the reaction COOH* → CO* + OH* on Mo/Si-terminated tetragonal MoSi2(110) / r²SCAN+rVV10//rev-vdW-DF2 (remark: the same calculation in rev-vdW-DF2 missed its lab check) / intrinsic activation energy of the surface step, from the adsorbed reactant: 0.67 eV
post-reaction complex of the ligand exchange CrO2Cl2 + Al(CH3)3 → CrO2(CH3)Cl + Al(CH3)2Cl in the gas phase, singlet state / r²SCAN-D4//ωB97X-D3(BJ) (remark: not checked against measurements) / enthalpy minus the summed enthalpies of the isolated reactants, all at 298 K: -151.9 kJ mol⁻¹
magnesia [Fm-3m], Na on the Mg site (Na_{Mg}) / DD-RSH-CAM (remark: a lower state may be missing; a further charge may be stable; this method missed its lab check) / q_min (lowest stable charge state): -1 e
second transition state in the aqueous cleavage of the Si-Ge bond of Si(OSiH3)2(GeH3)-GeH3 (a cluster model of SiGe under its native oxide) by water, 3 further explicit waters, in pure water, direct path with no adduct; at this point: H transfer / ωB97M-V/SMD//B3LYP-D4 / intrinsic atomic orbital (IAO) charge on the Si center: 1.55 e / charge of the departing Ge atom in the intrinsic atomic orbital basis: -0.18 e